DFT results

1. In2CuPS2 [Cmc2_1], temperature: 300: Boltzmann equation in PET-MAD, on a structure that the potential relaxed and DFT didn't off-diagonal fraction κOD/κL at 300 K (phonon Boltzmann transport, MLFF) 2.14 %, MLIP-BTE ratio of four-phonon to total scattering for heat-conducting modes at T = 300 K 15.9 %, phonon MFP at 50% of cumulative κL at 300 K from the Boltzmann transport equation with an MLIP 149.5 nm, a-axis lattice thermal conductivity at 300 K (BTE, machine-learned potential) 6.23 W/mK, bb component of the lattice thermal conductivity tensor at 300 K (BTE with MLIP force constants) 4.97 W/mK, κL,c(300 K) from MLIP + phonon BTE 7.13 W/mK
2. lithium peroxide [P6_3/mmc], temperature: 300: Boltzmann equation in PET-MAD, on a structure that the potential relaxed and DFT didn't off-diagonal fraction κOD/κL at 300 K (phonon Boltzmann transport, MLFF) 7.00 %, MLIP-BTE ratio of four-phonon to total scattering for heat-conducting modes at T = 300 K 17.0 %, phonon MFP at 50% of cumulative κL at 300 K from the Boltzmann transport equation with an MLIP 6.8 nm, a-axis lattice thermal conductivity at 300 K (BTE, machine-learned potential) 8.04 W/mK, bb component of the lattice thermal conductivity tensor at 300 K (BTE with MLIP force constants) 8.04 W/mK, κL,c(300 K) from MLIP + phonon BTE 6.43 W/mK